First-principles data

Formula; System; Theory; Strain-induced change in total energy [meV atom⁻¹]; Applied uniaxial stress (σ > 0 for tension) [GPa]
zinc-blende magnesium telluride; -1% uniaxial deformation along [001]; PBEsol+D3(BJ)-ATM; 0.174; -0.169